DFT results

Q: What does HSE06+BSE give for Na3YO3 (Pm-3m)?
A: The n$_{BSE}$(589 nm) is 2.020.

Q: What does HSE06+BSE give for InB$_{3}$N$_{4}$ (P$\bar{4}$3m) (biaxial ε$_{∥}$ = +2%, (111) plane)?
A: The n$_{BSE}$(589 nm) is 2.409.

Task: estimate the HSE06+BSE result for PbBr$_{2}$ (P4$_{2}$/mnm).
Answer: n$_{BSE}$(589 nm) 2.643
Measurements on PbBr2 (Pnma) find a refractive index of 2.53 (white light).

Q: What does HSE06+BSE give for ordered Sr$_{0.5}$Ca$_{0.5}$Te (R$\bar{3}$m)?
A: The n$_{BSE}$(589 nm) is 2.877.